Simulation summary

atom of cadmium dislodged from its site in an AlP lattice held at +1.5% strain | PBEsol | Frenkel pair formation energy: 4.74 eV
atom of thallium dislodged from its site in an InP lattice held at −1.72% strain | PBEsol | Frenkel pair formation energy: 4.64 eV | pair relaxation volume ΔV_rel: -13.1 Å³